Calculated properties

According to GGA-PBE, Zn2SeTe (P3m1) (+0.75% biaxial strain in the (11-20) plane) (remark: without LO-TO splitting) has a top zone-centre optical mode of 193 cm⁻¹.

At the r²SCAN level, cubic AuPd (Pm3̄m) (on the lattice of PdCu) shows a density of states within about 0.2 eV of the Fermi energy of 0.492 states/eV per atom.

At the GGA-PBEsol level, hexagonal tungsten(VI) oxide (P6/mmm) (-3% biaxial strain in the (10-10) plane, other dimensions held) shows a mean distance to the closest neighbouring atom of 1.867 Å, a minimum first-shell coordination distance d_min of O of 1.847 Å and a longest O–X distance (X = first-shell neighbor) of 1.898 Å.

At the GGA-PBE level, monoclinic Ge₃Se₃SnTe (Pm) (remark: doubtful: it includes the strain energy of another functional's geometry) shows a ΔHf of -0.2 eV per atom.